Simulation summary

* tetragonal Al3InAs4 in I-42m, keeping the InAl3P4 lattice: r²SCAN computed E_gap 1.71 eV